Simulation summary

Ca2Ti2SnO8 (space group C2/m) / DFT (r2SCAN) (remark: doubtful) / electron effective mass: 2.23 m₀
Ag4Ba3SrTe6 (space group Cm, monoclinic) / DFT (r2SCAN) (remark: doubtful) / electron effective mass: 0.43 m₀
O3PtSr (space group Cmcm, orthorhombic) / optB88-vdW / electron effective mass: 1.25 m₀
CuRb5Sb2 (space group R-3m, rhombohedral) / DFT (PBEsol) / electron effective mass: 0.18 m₀
CsAgSn2O3 (space group C2) / DFT-LDA / electron effective mass: 0.63 m₀
LuO3Sb (space group R3m, rhombohedral) / rVV10 / electron effective mass: 0.65 m₀
HNaSe (space group C2, monoclinic) / DFT (PBEsol) / electron effective mass: 0.36 m₀
As2Mg4O (space group I4/mmm, tetragonal) / MS-PBEl / electron effective mass: 0.28 m₀
O3Sr2Zn (space group Immm, orthorhombic) / DFT-LDA / electron effective mass: 0.31 m₀
Mg2AsH (space group R-3m) / SCAN / electron effective mass: 0.39 m₀
InIrMgZr (space group F-43m, cubic) / EV93 / electron effective mass: 1.03 m₀
MoSe4Te4W3 (space group Pmm2, orthorhombic) / DFT (r2SCAN) (remark: doubtful) / electron effective mass: 0.72 m₀
GaB3Sb3As (space group Pmm2) / vdW-DF3-opt1 / electron effective mass: 0.26 m₀
CdIn2O6Si (space group R3, rhombohedral) / rVV10 / electron effective mass: 0.20 m₀
Li6S2Se (space group I4/mmm, tetragonal) / DFT (PBEsol) (remark: doubtful) / electron effective mass: 0.39 m₀
S3SeTl3V (space group R3m, rhombohedral) / vdW-DF2 (remark: doubtful) / electron effective mass: 1.57 m₀